* intermetallic CoPd$_4$Ni$_2$Au (space group P4mm, #99): MACE-MPA-0 (machine-learned potential) (remark: without LO-TO splitting) highest optical phonon frequency at Γ 222 cm^-1